Simulation summary

GGA-PBEsol run on (011)-twinned MnP-type NiSi with Ni replaced by Sn at the twin boundary, 1.51 solute atoms/nm² (remark: not checked against measurements) finished: segregation energy from the same sort of site in bulk NiSi (negative if bound) at the most stable site = -0.91 eV